Computed values

rev-vdW-DF2 gives a 2D slab of SnGeSe$_2$ (Pmc2$_1$) (2 layers) a hole mass (harmonic mean over directions) of 0.233 m_e.
DFT (LDA) predicts that a sheet of As2Se3 (C2/m) (1 layer) has a hole mass (harmonic mean over directions) of 0.370 m_e.
WC predicts that Sn2SiGeO8 (Pmmm) has a hole mass (harmonic mean over directions) of 1.770 m_e.
DFT-PBEsol predicts that HfSiO$_4$ (hafnium(IV) silicate) (Cmmm) has a hole mass (harmonic mean over directions) of 1.690 m_e.
DFT-PBEsol gives InAl$_2$P$_2$As (P3m1) a hole mass (harmonic mean over directions) of 0.248 m_e, a shear modulus (Hill average) of 38.15 GPa, a Young's modulus (Hill average) of 97.80 GPa, an elastic constant C11 of 133.1 GPa and an elastic constant C12 of 49.50 GPa.
DFT-r2SCAN predicts that SnCSi$_{22}$ (Amm2) has a hole mass (harmonic mean over directions) of 0.246 m_e and an energy of mixing from SnSi11 and CSi11 in the Pmm2 structure of 2.460 meV/atom.
DFT-PBEsol predicts that Sn4Se5S3 (P1) has a hole mass (harmonic mean over directions) of 0.419 m_e and an energy of mixing from SnS2 and SnSe2 in the I-42d structure of 2.170 meV/atom.
DFT-PBEsol predicts that Sc$_3$YIn$_2$Al$_3$N$_9$ (P31m) has a hole mass (harmonic mean over directions) of 0.773 m_e and an energy of mixing from ScInAlN3 and ScYAlN3 in the P3m1 structure of -14.49 meV/atom.
DFT-PBE predicts that Si2COS (Cc) (remark: doubtful) has a hole mass (harmonic mean over directions) of 1.987 m_e.
DFT-r2SCAN gives Mg$_2$SnZnO$_4$ (Cmmm) (remark: doubtful: the gap is so narrow that the bands may be inverted) a hole mass (harmonic mean over directions) of 0.448 m_e.
DFT-PBE predicts that Ti$_4$Co$_4$SbAs$_3$ (P-43m) (remark: doubtful) has a hole mass (harmonic mean over directions) of 1.419 m_e.
rev-vdW-DF2 predicts that 2H-tungsten(IV) telluride (remark: doubtful) has a hole mass (harmonic mean over directions) of 0.480 m_e.